transition-state theory on r2SCAN+rVV10 (no better than guessing on published processes) gives the initial uptake of MoCl5 after the inhibitor 3-hexyne (100 Pa; a full layer wherever it stays) on bare Mo(110) vs. AlN(0001) with θ(NH2) = 0.75 and θ(NH3) = 0.25 per top Al atom (under 10 Pa of precursor) (remark: this method missed its lab check on sticking probabilities; first steps on ideal surfaces, not a film's selectivity; this approach missed its lab check on selectivity; uptake on AlN may be too low; uptake on Mo(110) is rough) a log10 of the Mo(110)/AlN uptake rate ratio at 250 °C of 3.2.